With mBJ, we obtain for Ag2CdGeSe3Te (space group Cm) (remark: doubtful) a hole mass (harmonic mean over directions) of 0.348 m_e.
With vdW-DF3-opt1, we obtain for Cs3LaSc2S6 (space group Cm) (remark: doubtful) a hole mass (harmonic mean over directions) of 0.714 m_e.
Calculations on Ni4Sb4Ti2Zr (space group I-42m) with r2SCAN meta-GGA (remark: doubtful) yield a hole mass (harmonic mean over directions) of 0.828 m_e.
Calculations on Al4As4Ga2NP (space group Cm) with r2SCAN meta-GGA (remark: doubtful) yield a hole mass (harmonic mean over directions) of 0.247 m_e.
With r2SCAN+D3(BJ), we obtain for As4MgSi2Zn (space group Pc) a hole mass (harmonic mean over directions) of 0.279 m_e.
With r2SCAN+SOC, we obtain for Ba2Br2CaClSb (space group P4/mmm) a hole mass (harmonic mean over directions) of 0.302 m_e.
With optB88-vdW, we obtain for Al2AsGa3Sb4 (space group Imm2) (remark: doubtful: the gap is so narrow that the bands may be inverted) a hole mass (harmonic mean over directions) of 0.066 m_e.
With r2SCAN meta-GGA, we obtain for AsGaSSe3 (space group P1) (remark: doubtful) a hole mass (harmonic mean over directions) of 0.821 m_e.
With r2SCAN meta-GGA, we obtain for Cu2InGaSe3S (space group P1) a hole mass (harmonic mean over directions) of 0.260 m_e.
With DFT-LDA, we obtain for Al2BGa4P7 (space group R3m) a hole mass (harmonic mean over directions) of 0.254 m_e.
Calculations on ZnSiN2 (zinc silicon nitride) (space group R3m) with DFT-LDA yield a hole mass (harmonic mean over directions) of 0.704 m_e, a shear modulus (Hill average) of 93.64 GPa, a Young's modulus (Hill average) of 242.6 GPa, an elastic constant C11 of 345.2 GPa and an elastic constant C12 of 130.2 GPa.
Calculations on AlGaSe2 (space group Pnma) with TASK (remark: doubtful) yield a hole mass (harmonic mean over directions) of 0.634 m_e.
Calculations on Al2GaN4Sc (space group Pmm2) with DFT-LDA (remark: doubtful) yield a hole mass (harmonic mean over directions) of 0.900 m_e.
Calculations on HgMn3S2Te2 (space group Cm) with r2SCAN meta-GGA yield a hole mass (harmonic mean over directions) of 0.339 m_e and a largest spin moment on one atom of 4.404 μB.
Calculations on Cl2HK (space group R-3m) with WC (remark: doubtful) yield a hole mass (harmonic mean over directions) of 2.011 m_e.
With r2SCAN meta-GGA, we obtain for O4SbSc (space group Cmmm) a hole mass (harmonic mean over directions) of 1.679 m_e.
With GGA-PBEsol, we obtain for Cu2GeS3SeZn (space group Cm) (remark: doubtful: the gap is so narrow that the bands may be inverted) a hole mass (harmonic mean over directions) of 0.161 m_e.
Calculations on Cu2MgSe2 (space group P-3m1) with GAM yield a hole mass (harmonic mean over directions) of 0.719 m_e, a shear modulus (Hill average) of 24.70 GPa, a Young's modulus (Hill average) of 63.89 GPa, an elastic constant C11 of 79.22 GPa and an elastic constant C12 of 39.29 GPa.
Calculations on Be2Zn3S3Se2 (space group R3m) with GGA-PBEsol yield a hole mass (harmonic mean over directions) of 0.446 m_e, a shear modulus (Hill average) of 39.13 GPa, a Young's modulus (Hill average) of 100.5 GPa, an elastic constant C11 of 129.5 GPa and an elastic constant C12 of 53.91 GPa.
Calculations on ZnGeTe2 (space group P3m1) with vdW-DF3-opt1 yield a hole mass (harmonic mean over directions) of 0.402 m_e.
Calculations on Cd2Mg3Se6Zn (space group P3m1) with r2SCAN+D3(BJ)-ATM yield a hole mass (harmonic mean over directions) of 0.483 m_e.
With r2SCAN meta-GGA, we obtain for K2Pd2PtTe4 (space group C2/m) a hole mass (harmonic mean over directions) of 0.786 m_e.
With mTASK, we obtain for Rb2CaBrClI2 (space group Immm) (remark: doubtful) a hole mass (harmonic mean over directions) of 2.219 m_e.
With TASK, we obtain for GeS2Se2Zr (space group P-3m1) a hole mass (harmonic mean over directions) of 0.526 m_e.